First-principles data

Q: What does r²SCAN+rVV10 give for YHBrCl (P-6m2)?
A: The energy separation ΔE to the next valence band is 0.40 eV.

Task: estimate the r²SCAN+rVV10 result for Rb2Pb2BiSb (P3m1).
Answer: energy separation ΔE to the next valence band 0.29 eV